First-principles data

Q: What does r2SCAN+rVV10 give for 6-atom magnesium cluster on the (111) surface of platinum (energetically best arrangement flat on the substrate) (remark: the program warned about an electronic state)?
A: The minimum intra-cluster Mg-Mg bond length is 3.16 angstrom, the nearest-neighbour distance to surface Pt is 2.52 angstrom, the q_B(cluster) is 7.39 e, the net spin magnetisation of the cluster by Hirshfeld partitioning is 0.0 μ_B and the E_adh (vs. isolated cluster at its as-adsorbed geometry, positive if bound) is 17.78 eV.